[PBEsol on HSE06 geometries] B4 ZnO, N_i defect, charge +2, spin 1/2, about Cs symmetry, nucleus: Zn with 3 O at 1.92 to 1.93 Å, 2.92 Å from the atom with the most spin, mean of 2 alike (remark: this charge is never the stable one): C_Q(⁶⁷Zn) = 41.5 MHz, spin density integrated over the atom's Voronoi cell = 0.008 electrons